Simulation summary

Q: What does r2SCAN give for CaIrO6Si in P-31c?
A: The mean atoms-in-molecules (AIM) charge on Ca is 1.68 e, the mean atoms-in-molecules (AIM) charge on Ir is 2.26 e, the mean atoms-in-molecules (AIM) charge on Si is 3.31 e and the mean atoms-in-molecules (AIM) charge on O is -1.21 e.